Ba2Cd3Bi4 [Cmce]; r2SCAN+rVV10; density 8.49 g/cm³; energy above competing phases -1 meV/atom; cohesive energy 2.67 eV/atom; states at Fermi level 0.32 per eV per atom
Cu2CrSe4 [P-42m]; r2SCAN+rVV10; density 5.27 g/cm³; energy above competing phases 152 meV/atom; cohesive energy 3.55 eV/atom
Cu2HgSnTe2Se2 [C2]; r2SCAN; density 6.51 g/cm³; energy above competing phases 22 meV/atom; cohesive energy 2.89 eV/atom
CsCr3O8 [Pnma]; r2SCAN+U; density 3.73 g/cm³; energy above competing phases 6 meV/atom
Ag2Ga2TeSe3 [C2]; r2SCAN+rVV10; density 5.79 g/cm³; energy above competing phases 12 meV/atom; cohesive energy 3.33 eV/atom
Cu2GaAlSe4 [I-4]; r2SCAN; density 5.17 g/cm³; energy above competing phases 1 meV/atom; cohesive energy 3.71 eV/atom
NbNi15Si24 [P3m1]; r2SCAN; density 5.17 g/cm³; energy above competing phases 96 meV/atom; cohesive energy 5.03 eV/atom; states at Fermi level 0.27 per eV per atom
Mg7Cd16Zn8VSe32 [P1]; r2SCAN+rVV10; density 5.03 g/cm³; energy above competing phases 30 meV/atom; cohesive energy 3.07 eV/atom
Ruddlesden–Popper Sr3Ti2O7, no spin; r2SCAN; density 5.04 g/cm³; cohesive energy 6.28 eV/atom
K2AsP2 [Fddd]; optB86b-vdW; density 2.47 g/cm³; energy above competing phases 16 meV/atom
Sc2Mo3Si4 [Pnma]; r2SCAN; density 5.82 g/cm³; energy above competing phases -74 meV/atom; cohesive energy 5.59 eV/atom; states at Fermi level 0.26 per eV per atom
GdTaGe [P4/nmm]; r2SCAN; density 10.62 g/cm³; energy above competing phases -32 meV/atom; cohesive energy 5.97 eV/atom; states at Fermi level 0.24 per eV per atom
PdAsTe [P213]; r2SCAN; density 7.94 g/cm³; energy above competing phases 33 meV/atom; cohesive energy 3.39 eV/atom; states at Fermi level 0.50 per eV per atom
Li5Hg6Ga [Cmmm]; r2SCAN; density 9.86 g/cm³; energy above competing phases 20 meV/atom; cohesive energy 1.44 eV/atom; states at Fermi level 0.29 per eV per atom
Ag2GeTe2S [Cmc2_1]; r2SCAN; density 5.69 g/cm³; energy above competing phases 48 meV/atom; cohesive energy 2.97 eV/atom
ZrIrZn [Cmcm]; r2SCAN; density 11.32 g/cm³; energy above competing phases -118 meV/atom; cohesive energy 5.56 eV/atom; states at Fermi level 0.36 per eV per atom